At the r2SCAN+rVV10 level, C12H10N2O7S2Zn2 in P-1 shows a mean Bader basin volume (N) of 13.4 Å³, a mean Bader basin volume (H) of 5.0 Å³, a mean Bader basin volume (Zn) of 10.5 Å³, a mean Bader basin volume (C) of 9.8 Å³, a mean Bader basin volume (O) of 15.7 Å³ and a mean Bader basin volume (S) of 13.0 Å³.
According to r2SCAN+rVV10, Br3Cs2K in P-3m1 has a mean Bader basin volume (Cs) of 40.5 Å³, a mean Bader basin volume (K) of 22.9 Å³ and a mean Bader basin volume (Br) of 48.4 Å³.
At the r²SCAN level, AcGa(PO4)2 in P-3 shows a mean Bader basin volume (Ga) of 6.6 Å³, a mean Bader basin volume (Ac) of 20.9 Å³, a mean Bader basin volume (P) of 2.8 Å³ and a mean Bader basin volume (O) of 14.3 Å³.
At the r²SCAN level, Li6Nb2O7 in P-1 shows a mean Bader basin volume (Li) of 3.1 Å³, a mean Bader basin volume (Nb) of 10.1 Å³ and a mean Bader basin volume (O) of 15.4 Å³.
According to r2SCAN+rVV10, Ag2CdS2Se2Sn in Fmm2 has a mean Bader basin volume (Ag) of 22.9 Å³, a mean Bader basin volume (Cd) of 21.3 Å³, a mean Bader basin volume (Sn) of 20.2 Å³, a mean Bader basin volume (Se) of 31.9 Å³ and a mean Bader basin volume (S) of 27.6 Å³.
At the r2SCAN+U level, BaO6PuY in P-31c shows a mean Bader basin volume (Ba) of 26.4 Å³, a mean Bader basin volume (Y) of 13.1 Å³, a mean Bader basin volume (Pu) of 13.2 Å³ and a mean Bader basin volume (O) of 17.6 Å³.
At the r²SCAN level, Mo3Cr in Cmmm shows a mean Bader basin volume (Mo) of 15.8 Å³ and a mean Bader basin volume (Cr) of 12.6 Å³.
According to r²SCAN, AgAuLaSi2 in I-4m2 has a mean Bader basin volume (La) of 21.5 Å³, a mean Bader basin volume (Ag) of 18.6 Å³, a mean Bader basin volume (Au) of 22.8 Å³ and a mean Bader basin volume (Si) of 17.6 Å³.